Computed values

Formula & Space group & System & Functional & Remark & Result \\
\hline
tetragonal Cs4TlI5 & I4 & - & PET-OMat-S (machine-learned potential) & - & incompressibility 8 GPa \\
tetragonal YRhCuSi2 & I-4m2 & using the YAuCuSi2 cell parameters & LDA & - & density of states N(E) averaged over approximately EF ± 0.2 eV 0.616 states/eV per atom \\
hexagonal ordered Mg0.5Cd1.5Pd & P6/mmm & - & r²SCAN & without LO-TO splitting & highest phonon wavenumber at q = 0 (without LO–TO splitting) 244 cm-1 \\
Na2GeBr2Cl2 & Cmmm & - & PET-OMat-S (machine-learned potential) & doubtful: the cell and its end members may not have kept one structure & ΔH_mix relative to Na2GeBr4 (Cmmm) and Na2GeCl4 (Cmmm) -9.135 meV/atom \\
rhombohedral SnGe4SSe4 & R3m & -1% [0001] uniaxial strain & SG4 & doubtful: it relaxed to a cell whose proportions differ from the given one's by over 8% & atomic volume 21.7 Å³/atom \\
Na2RuCl6 & R-3 & on the lattice of Na2RuBr6 & rVV10 & - & net spin moment 0.22 μB/atom \\
rhombohedral Ba2AuO2Cl & R-3m & (11-20) in-plane biaxial strain of +1% & r²SCAN & - & c 29.28 Å; theoretical density 5.680 g cm⁻³; average distance from each atom to its closest neighbor 2.416 Å; shortest Cl–neighbor distance in the first coordination shell 3.349 Å; distance from Cl to its farthest first-shell neighbor 3.830 Å; strain along the (11-20) plane normal -0.994 % \\
cubic CaLaRh2 & Fm-3m & - & optB88-vdW & - & ΔHf -0.62 eV per atom \\